Computed values

Nb3Se2 (space group No. 139)
functional: r2SCAN
r.m.s. velocity on the Fermi surface: 6.09 10⁵ m/s
ħω_p,a: 4.94 eV
intraband plasma frequency for b-axis polarisation: 4.94 eV
unscreened plasma frequency along c: 1.63 eV
average in-plane plasma frequency (r2SCAN): 4.94 eV